Computed values

Within r2SCAN+rVV10, PbBi2Te2Se2 in No. 166 is found to have an electrons per atom (filled shells, Pb 6s) of 1.9, a band centre from the valence band top (filled shells, Pb 6s) of -7.54 eV, an electrons per atom (filled shells, Pb 6p) of 1.6, an electrons per atom (filled shells, Bi 6s) of 2.0, a band centre from the valence band top (filled shells, Bi 6s) of -10.70 eV and an electrons per atom (filled shells, Bi 6p) of 2.5. Ag2Ga2Sn in No. 12 was studied in r2SCAN, where its electrons per atom (filled shells, Sn 5s) equals 1.6, its band centre from the Fermi level (filled shells, Sn 5s) equals -7.06 eV, its electrons per atom (filled shells, Sn 5p) equals 2.6 and its band centre from the Fermi level (filled shells, Sn 5p) equals -3.40 eV. Within r2SCAN, Ag2SnF7 in No. 15 is found to have an electrons per atom (filled shells, Ag 4d) of 9.6, a band centre from the valence band top (filled shells, Ag 4d) of -1.49 eV, an electrons per atom (filled shells, Sn 5s) of 0.6, a band centre from the valence band top (filled shells, Sn 5s) of -7.53 eV, an electrons per atom (filled shells, Sn 5p) of 0.7 and a band centre from the valence band top (filled shells, Sn 5p) of -5.16 eV. Within r2SCAN, Ca2CuP in No. 38 is found to have an electrons per atom (filled shells, Cu 3d) of 9.8, a band centre from the Fermi level (filled shells, Cu 3d) of -2.96 eV, an electrons per atom (filled shells, P 3p) of 4.8 and a band centre from the Fermi level (filled shells, P 3p) of -2.69 eV. FeSnF4 in No. 14 was studied in r2SCAN+U, where its electrons per atom (filled shells, F 2p) equals 5.7 and its band centre from the valence band top (filled shells, F 2p) equals -5.19 eV. CaLaCrTiO6 in Pc was studied in r2SCAN+U, where its electrons per atom (filled shells, La 5d) equals 1.2, its band centre from the valence band top (filled shells, La 5d) equals -3.67 eV, its electrons per atom (filled shells, La 4f) equals 0.2, its band centre from the valence band top (filled shells, La 4f) equals -2.60 eV, its electrons per atom (filled shells, Cr 3d) equals 4.1 and its band centre from the valence band top (filled shells, Cr 3d) equals -2.33 eV. Within r2SCAN+U, CeIn3Cl6 in P21/c is found to have an electrons per atom (filled shells, Cl 3p) of 5.4 and a band centre from the valence band top (filled shells, Cl 3p) of -3.10 eV. Within r2SCAN, aluminate sodalite Cd4Al6O12S is found to have an electrons per atom (filled shells, S 3p) of 5.2 and a band centre from the valence band top (filled shells, S 3p) of -0.89 eV. huntite-type LuAl3(BO3)4 was studied in r2SCAN, where its electrons per atom (filled shells, B 2p) equals 1.0, its band centre from the valence band top (filled shells, B 2p) equals -4.74 eV, its electrons per atom (filled shells, O 2p) equals 5.0 and its band centre from the valence band top (filled shells, O 2p) equals -2.98 eV. Cr2GeC (chromium germanium carbide) in No. 166 was studied in r2SCAN, where its electrons per atom (filled shells, C 2p) equals 3.3 and its band centre from the Fermi level (filled shells, C 2p) equals -4.65 eV. Within r2SCAN, WCrB2 in No. 119 is found to have an electrons per atom (filled shells, W 5d) of 4.9, a band centre from the Fermi level (filled shells, W 5d) of -4.31 eV, an electrons per atom (filled shells, Cr 3d) of 5.1, a band centre from the Fermi level (filled shells, Cr 3d) of -2.69 eV, an electrons per atom (filled shells, B 2p) of 2.5 and a band centre from the Fermi level (filled shells, B 2p) of -5.58 eV. CaPdPtSi2 in No. 119 was studied in r2SCAN, where its electrons per atom (filled shells, Pd 4d) equals 9.3, its band centre from the Fermi level (filled shells, Pd 4d) equals -4.04 eV, its electrons per atom (filled shells, Pt 5d) equals 9.1, its band centre from the Fermi level (filled shells, Pt 5d) equals -4.27 eV, its electrons per atom (filled shells, Si 3p) equals 3.1 and its band centre from the Fermi level (filled shells, Si 3p) equals -3.88 eV.